Computed values

r2SCAN+rVV10 run on GeAs₂Te₄ [#62] finished: mean net atomic charge of Ge from Bader analysis = 0.40 e, mean net atomic charge of As from Bader analysis = 0.17 e, mean net atomic charge of Te from Bader analysis = -0.19 e
r2SCAN+rVV10 run on ZnTc2O8 [P-3m1] finished: mean net atomic charge of Zn from Bader analysis = 1.54 e, mean net atomic charge of Tc from Bader analysis = 2.65 e, mean net atomic charge of O from Bader analysis = -0.85 e